First-principles data

calcium fluoride CaF₂ (Fm3̄m, no. 225), Au interstitial defect | r2SCAN (remark: the spin is unsure; a lower state may be missing) | number of unpaired electrons per defect of charge +1 0.0